Calculated properties

Mn<sub>2</sub>CoZn [No. 99] was studied in PBEsol (remark: doubtful: two programs disagree under PBEsol; without LO-TO splitting), where its highest optical phonon frequency at Γ equals 274 1/cm.
Within HSE06, AgInTe<sub>2</sub>O<sub>8</sub> [No. 12] (+1.5% biaxial strain in the (001) plane) is found to have a calculated minimum direct energy gap of 2.008 eV, an E(ε) − E(0) of 1.830 meV/atom and an average in-plane stress (tensile positive) of 1.122 GPa.
Within HSE06, Rb2PtC2 [P-3m1] (on the lattice of Cs2PtC2) is found to have a calculated minimum direct energy gap of 1.666 eV.
Within r2SCAN, VFeF<sub>6</sub> [No. 148] (remark: doubtful: the run may have ended in a false, metastable or unconverged electronic or spin state; without LO-TO splitting) is found to have a highest optical phonon frequency at Γ of 570 1/cm.
Within PBEsol, In3AlP3Sb [Pmm2] (+3% biaxial strain in the (100) plane) is found to have an E(ε) − E(0) of 17.59 meV/atom and an average in-plane stress (tensile positive) of 3.459 GPa.
BaZn2PtAu [I4mm] was studied in r2SCAN, where its bulk resistivity × MFP, c direction equals 15.56 10⁻¹⁶ Ω m².
Within HSE06, YNbSi [No. 129] (remark: doubtful: it includes the strain energy of another functional's geometry) is found to have a formation energy from the elements of -0.74 eV atom⁻¹.
Within PET-OMat-S (machine-learned potential), VRuCuAu [Pmmm] is found to have a volume per atom of 14.1 Å^3/atom.